First-principles data

When an In atom (bonded to 6 O; to 5 O without the defect; 2.64 Å from the defect) at interstitial H (charge -1; as a hydroxyl; nearest metals Zn at 2.3 Å, In at 2.6 Å, Ga at 2.7 Å, In at 2.8 Å and Ga at 2.8 Å) in amorphous In-Ga-Zn oxide (In:Ga:Zn = 1:1:4) is calculated with r2SCAN (remark: such values missed their lab check, which had only other elements; a learned potential made the glass; it may ionize in a larger cell; metals trap two of the electrons, and in HSE06 such forms are almost never as stable as charge +1), the ¹¹⁵In quadrupolar coupling constant C_Q is 222 MHz and the electric-field-gradient (EFG) asymmetry η is 0.56.
We ran HSE06 on O vacancy decorated with 2 H atoms near the amorphous Al2O3/amorphous InGa3Zn2O8 interface (5.2 Å into the amorphous Al2O3 from interface 1) (remark: one site in one model; not checked against measurements) and found that its E_bind(2 H) referenced to free atoms, positive for binding, q = +1 for both initial and final states is 3.68 eV and its E_bind(2 H) referenced to free atoms, positive for binding, q = 0 for both initial and final states is 5.27 eV.
When Si2H6 adsorbed on amorphous Al2O3 with 7.2 OH/nm² (1.11 nm² cell) is calculated with transition-state theory on r2SCAN+rVV10 (remark: not checked against measurements; includes a surface proton's move; one patch of a glass that a learned potential made; the slab has a lower form), the Ea(molecular desorption, 250 °C) in the Arrhenius rate law is 0.54 eV, the log10(ν_des / s⁻¹) for desorption of the intact molecule at 250 °C is 16.0, the log10 of the rate constant for non-dissociative desorption in s⁻¹ at 150 °C is 9.6, the log10 of the rate constant for non-dissociative desorption in s⁻¹ at 250 °C is 10.8, the log10 of the rate constant for non-dissociative desorption in s⁻¹ at 350 °C is 11.6 and the log10 of the rate constant for non-dissociative desorption in s⁻¹ at 450 °C is 12.2.
We ran RPBE//r2SCAN+rVV10 on the reaction O(surface) + 2 HF(g) → 2 F(surface) + H2O(g) on initially bare amorphous InGaZnO4, after replacing 0.9 O per nm² by 2 F each (1.16 nm² cell) (remark: not checked against measurements; one patch of a glass that a learned potential made) and found that its avg. reaction energy, zero to current coverage is -1.17 eV.
We ran RPBE//r2SCAN+rVV10 on the etch step (*Ge)2GeF2 + HF(g) → (*Ge)GeF3 + *GeH (HF breaking the Ge-Ge back bond; once the site has reacted with 1 F2) on F-terminated Ge(100)-(2×1) (one F per dimer atom) (1.28 nm² cell) (remark: r2SCAN+rVV10 missed its lab check on barriers) and found that its energy barrier from the adsorbed reactants to the transition state is 1.33 eV, its TS energy relative to isolated reactants is 1.25 eV and its Ea,rev is 0.83 eV.
When YCoSi2 (Cmcm) (r2SCAN structure, axes c < a < b) is calculated with HSE06 + Boltzmann transport with a constant mean free path (remark: not checked against measurements), the three-axis average of the transverse orbital MR at a field-mean free path product of 100 T nm is 1.1 %, the three-axis average of the transverse orbital MR at a field-mean free path product of 1000 T nm is 35 %, the orbital magnetoresistance with field parallel to current (average of three axes, B times mean free path = 100 T nm) is 0.54 % and the orbital magnetoresistance with field parallel to current (average of three axes, B times mean free path = 1000 T nm) is 15 %.
When an In atom (neighbours O at 2.01, 2.04, 2.11, 2.37 and 2.40 Å; nearest metal In at 3.06 Å; 2.48 Å from the defect) at an O vacancy (charge +2; the missing O was bonded to 3 In; nearest metals In at 2.3 Å, In at 2.5 Å, In at 3.0 Å, In at 3.2 Å and In at 3.5 Å) in amorphous In-Ga-Zn oxide (In:Ga:Zn = 10:1:1) is calculated with r2SCAN (remark: such values missed their lab check, which had only other elements; a learned potential made the glass), the ¹¹⁵In quadrupolar coupling constant C_Q is -406 MHz and the electric-field-gradient (EFG) asymmetry η is 0.29.
We ran r2SCAN with half a core hole on an O atom (neighbours Zn at 1.94 Å (which has 4 O), In at 2.01 Å (5 O), In at 2.10 Å (6 O), Zn at 2.19 Å (4 O); 2.2 Å from the defect) at an O vacancy (charge +2; the missing O was bonded to 2 In, 1 Ga and 1 Zn; nearest metals Zn at 2.1 Å, In at 2.4 Å, Ga at 2.5 Å, In at 2.7 Å and Zn at 3.3 Å) in amorphous In-Ga-Zn-O (In:Ga:Zn = 3:1:1) (1 eV broadening, energy scale calibrated to ZnO's measured peak) (remark: such values missed their lab check; a learned potential made the glass; includes a lasting rearrangement of the glass) and found that its photon energy at which the O K-edge absorption cross section first reaches 0.25 Mb is 531.61 eV, its O K-edge XAS centroid (528–548 eV) is 538.87 eV, its location of the 1st of 3 maxima in the O K-edge absorption cross-section is 534.1 eV, its O K-edge XAS peak position (peak 2 of 3) is 536.2 eV and its O K-edge absorption peak energy (3rd of 3 peaks) is 540.2 eV.